DFT results

PtTe2 (P-3m1, No. 164), Te_i⁰, 27-atom cell, Pt-rich | PBE | defect formation enthalpy ΔHf: 3.88 eV
NiCo3Si4 (R3, No. 146), V_Si⁰ (next to 6 Co, 1 Ni and 6 Si), 32-atom cell, from the pure elements | SevenNet-0 (machine-learned potential) | defect formation enthalpy ΔHf: 1.22 eV
NbC (F-43m, No. 216), V_Nb⁰, 32-atom cell, C-rich | PBE | defect formation enthalpy ΔHf: 4.25 eV
ordered Ge0.2Si0.8 (R-3m, No. 166), Si_Ge⁰, 30-atom cell, Ge-rich | PBE | defect formation enthalpy ΔHf: -0.07 eV
WC-type TaN, N_i⁰, 36-atom cell, N-rich | PBE | defect formation enthalpy ΔHf: 4.51 eV
Nb2S3Se (P3m1), neutral S vacancy (site 1 of 3), 24-atom cell, from the pure elements | PET-OMAD-S (machine-learned potential) (remark: doubtful: it includes the strain energy of another functional's geometry) | defect formation enthalpy ΔHf: 2.75 eV
ScY2LaO6 (R3, No. 146), Y_La⁰, 40-atom cell, from the pure elements | MS2 (remark: doubtful: it includes the strain energy of another functional's geometry) | defect formation enthalpy ΔHf: -0.14 eV
SbVO4 (I-4m2, No. 119), Vac_O⁰ (next to 1 Sb and 2 V), 24-atom cell, from the pure elements | LDA (remark: doubtful: it includes the strain energy of another functional's geometry) | defect formation enthalpy ΔHf: 2.87 eV
Pt3TiSSe7 (Pm, No. 6), Ti_Se⁰ (site 7 of 7), 24-atom cell, from the pure elements | SevenNet-l3i5 (machine-learned potential) (remark: doubtful: it includes the strain energy of another functional's geometry) | defect formation enthalpy ΔHf: 0.73 eV
BiRuO3 (R3c), neutral O vacancy, 30-atom cell, from the pure elements | MACE-MPA-0 (machine-learned potential) | defect formation enthalpy ΔHf: 3.01 eV
NbTa2N3 (Pmm2, No. 25), V_Ta⁰ (site 3 of 3), 24-atom cell, from the pure elements | PBE (remark: doubtful: it includes the strain energy of another functional's geometry) | defect formation enthalpy ΔHf: 4.89 eV
rhombohedral AlBiO3, V_Bi⁰, 40-atom cell, from the pure elements | RPBE (remark: doubtful: it includes the strain energy of another functional's geometry) | defect formation enthalpy ΔHf: 4.67 eV
SnPb4Se5 (C2/m, No. 12), V_Se⁰ (site 1 of 3), 30-atom cell, from the pure elements | r2SCAN+SOC (remark: doubtful: it includes the strain energy of another functional's geometry) | defect formation enthalpy ΔHf: 2.09 eV
ordered Ge0.9375Si0.0625 (P3m1, No. 156), V_Ge⁰ (site 6 of 15), 48-atom cell, Si-rich | PET-OMat-S (machine-learned potential) | defect formation enthalpy ΔHf: 2.65 eV
Nb (Im-3m), neutral N interstitial, 32-atom cell, from the pure elements | PW91 (remark: doubtful: it includes the strain energy of another functional's geometry) | defect formation enthalpy ΔHf: -2.26 eV
ordered Ta0.5Nb0.5C (R-3m, No. 166), V_C⁰, 28-atom cell, from the pure elements | LDA | defect formation enthalpy ΔHf: 0.32 eV